First-principles data

Crystal  Space group  System  Functional  Remark  Minimum Griffith mode-I fracture toughness over crack-front directions [MPa m^0.5]  Maximum Griffith mode-I fracture toughness over crack-front directions [MPa m^0.5]
cubic AlN  F4̄3m  decohesion between adjacent (110) planes  r2SCAN meta-GGA  this method missed its lab check; leaves out plastic flow and lattice trapping  1.26  1.42
cubic BAs  F4̄3m  decohesion between adjacent (111) planes  r2SCAN meta-GGA  this method missed its lab check; may depend on the slab's thickness; leaves out plastic flow and lattice trapping  1.05  1.06